Simulation summary

Crystal & Symmetry & Method & Band-gap energy of the bands employed, from HSE06 with spin-orbit coupling (SOC) [eV] \\
\hline
zinc blende CdS & F-43m & r2SCAN's bands fitted to HSE06's (with spin-orbit coupling) & 2.09 \\
MgIn2O4 & Imma & r2SCAN's bands fitted to HSE06's (with spin-orbit coupling) & 2.97 \\